Simulation summary

In₆Ba₄O₁₃ (Iba2, no. 45); DFT-HSE06; theoretical least direct gap 1.65 eV; theoretical band gap with spin-orbit coupling 1.65 eV
KYCl4 (P2/c); DFT-HSE06; theoretical least direct gap 6.28 eV; theoretical band gap with spin-orbit coupling 6.18 eV
C₆H₄Cl₂O₂ (P2₁/c, no. 14); DFT-HSE06; theoretical least direct gap 4.79 eV; theoretical band gap with spin-orbit coupling 4.79 eV
PbFeTe₂O₆ (C2/c, no. 15); r²SCAN+U+rVV10; theoretical least direct gap 1.92 eV; theoretical band gap with spin-orbit coupling 1.81 eV
Y₃LaTe₆ (P2₁/m, no. 11); DFT-HSE06; theoretical least direct gap 0.82 eV; theoretical band gap with spin-orbit coupling 0.63 eV; theoretical least direct gap with spin-orbit coupling 0.63 eV
AuBiTe₂ (R3̄m, no. 166); DFT-HSE06; theoretical least direct gap 1.68 eV; theoretical band gap with spin-orbit coupling 0.52 eV; theoretical least direct gap with spin-orbit coupling 0.65 eV
NaCd2Zn2As3 (R-3m); DFT-HSE06; theoretical least direct gap 0.43 eV; theoretical band gap with spin-orbit coupling 0.32 eV; theoretical least direct gap with spin-orbit coupling 0.32 eV
Bi₁₁O₂₀P (P1, no. 1); DFT-r2SCAN; theoretical least direct gap 1.56 eV; theoretical band gap with spin-orbit coupling 1.48 eV
Cr₃Ca₅O₁₃ (P1, no. 1); DFT-HSE06; theoretical least direct gap 1.26 eV
N₂H₈MoO₄ (C2/m, no. 12); r²SCAN+rVV10; theoretical least direct gap 4.99 eV
MnOF (R3̄m, no. 166); DFT-HSE06; theoretical least direct gap 2.32 eV
Ag₂Ca₃F₈ (P2/m, no. 10); DFT-HSE06; theoretical least direct gap 4.20 eV; theoretical band gap with spin-orbit coupling 4.00 eV
CoMgSrF₆ (P3̄1c, no. 163); DFT-HSE06; theoretical least direct gap 5.24 eV
MgPSe₂S (C2/m, no. 12); DFT-HSE06; theoretical least direct gap 3.15 eV; theoretical band gap with spin-orbit coupling 3.11 eV
VNa₅O₅ (Pbcm, no. 57); DFT-HSE06; theoretical least direct gap 3.70 eV; theoretical band gap with spin-orbit coupling 3.67 eV
C₁₄H₁₀Br₂CuN₄ (P2₁/c, no. 14); DFT-HSE06; theoretical least direct gap 2.76 eV
NaLi2CeBi2 (P-3m1); r²SCAN+rVV10; theoretical least direct gap 0.88 eV; theoretical band gap with spin-orbit coupling 0.38 eV
C₁₈H₂₁N (P1̄, no. 2); r²SCAN+rVV10; theoretical least direct gap 4.53 eV
beta-pentalithium aluminate; DFT-HSE06; theoretical least direct gap 6.81 eV; theoretical band gap with spin-orbit coupling 6.77 eV
V₂NaRb₃O₇ (C2/m, no. 12); DFT-HSE06; theoretical least direct gap 5.16 eV; theoretical band gap with spin-orbit coupling 5.07 eV
CrAg₂BaS₄ (I222, no. 23); DFT-HSE06; theoretical least direct gap 0.70 eV
C₂₀H₂₀CuN₁₀O₈ (P1̄, no. 2); r²SCAN+rVV10; theoretical least direct gap 1.58 eV
blue vitriol (CuSO₄·5H₂O); DFT-HSE06; theoretical least direct gap 4.58 eV
MnRb₃F₅ (I4/mcm, no. 140); DFT-HSE06; theoretical least direct gap 5.32 eV